## As₃Ga₆N₂P (No. 1), N-site C (site 2 of 2), 1/4 substitution
r2SCAN meta-GGA results
substitution energy: 1.52 eV